Simulation summary

Hf2TiN4 (Fd-3m, no. 227) by an optimally tuned hybrid with spin-orbit coupling => calculated energy gap 1.48 eV
Cr3O2F4 (P4_2/mnm, no. 136) by DFT-PBE => site magnetic moment (max.) 2.78 μ_B, magnetisation μ0M 0.44 T, magnitude of the spin polarization at the Fermi level 63 %, energy of the lowest non-ferromagnetic order relative to the ferromagnetic state -22 meV per magnetic atom
MnCrVO6 (P-1, no. 2) by r2SCAN+U => ΔEf -2.15 eV/atom
AcPdBi (F-43m, no. 216) by r2SCAN+rVV10 => shear modulus G 29 GPa, Young's modulus (Y) 76 GPa